Simulation summary

optB88-vdW on rev-vdW-DF2 geometries predicts that an ordered monolayer of the thiol C6H6S (R-SH → RS* + H*, R = phenyl, H* on a surface anion) on bare wurtzite ZnO(10-10) (remark: not checked against measurements; a small difference, which magnifies errors) has a reaction energy per added molecule (on going from 2.39 to 2.98 per nm², negative if favourable) of -2.3 eV and a reaction energy per added molecule (on going from 2.98 to 3.98 per nm², negative if favourable) of -1.9 eV.